Simulation summary

With rev-vdW-DF2, we obtain for the band of the antisymmetric deformation of CH3 bonded to C (4 modes per cell) at the reacting site after the step O-HfCl3* + iPrOH → O-HfCl2(OiPr)* + HCl (earlier: HfCl4 binds at O-H and loses Cl as HCl) on α-cristobalite SiO2(101) with 4.9 single silanols per nm² (1.6 nm² cell) (remark: not checked against measurements; the product may have lower forms) an infrared intensity (per cell, field normal to the surface) of 7.4 km/mol.